Task: estimate the r2SCAN+rVV10 result for the (1 1 0) facet of ZnInGaSe4 [I-4] (outermost layer half a layer of InSe2, subsurface Se).
Answer: surface energy γ 0.77 J/m²

Task: estimate the r2SCAN+rVV10 result for the (1 1 0) facet of Bi3Se2S2 [C2/m] (outermost layer Se, subsurface Bi).
Answer: surface energy γ 0.15 J/m²